- Mn2OSe in I-42d, on the lattice of Cd2OSe: r2SCAN (remark: without LO-TO splitting) highest zone-center phonon 335 cm-1